PBEsol predicts that Cs2AgBiCl6 double perovskite [Fm-3m] has a lattice constant a of 10.67 Å, a density of 4.345 g/cm³ and a mean distance to the nearest neighbour of 2.873 Å. Experimentally, it has a = 10.777 Å (double perovskite).

PBEsol gives VWP2 [Pmc21] a lowest optical phonon at the zone centre (negative if imaginary) of 152.4 cm⁻¹, an electron-phonon coupling constant λ of 0.445 and an electrons' mean free path at 300 K of 3.474 nm.

PET-OMat-S (machine-learned potential) gives Cs2AuInH6 [Cm] a formation energy of -0.2 eV per atom.

r²SCAN gives orthorhombic SnS [Pnma] (under biaxial strain of -0.75% in the (001) plane) an energy relative to the unstrained cell of 0.354 meV/atom and a mean in-plane stress, positive in tension of -0.289 GPa.